DFT results

- zincblende BN, vacancy on the B sublattice, charge -1, spin 1, about Cs symmetry, nucleus: B with 4 N at 1.52 to 1.59 Å, 1.52 Å from the atom with the most spin, mean of 4 alike: hybrid DFT (HSE06) (remark: in a test radical the isotropic part was over 25% off the all-electron value) isotropic ¹¹B hyperfine coupling a -8.56 MHz, axial ¹¹B hyperfine coupling b (A∥ = a + 2b) 1.48 MHz